At the r2SCAN level, ordered Mg$_{0.75}$Hg$_{0.25}$Te (I$\bar{4}$2m) shows a mass that the first step gives off as Mg of 4.7 %.

According to r2SCAN, Mg$_3$NbRh$_4$ (Pmmm) has a mass that the first step gives off as Mg of 5.6 %.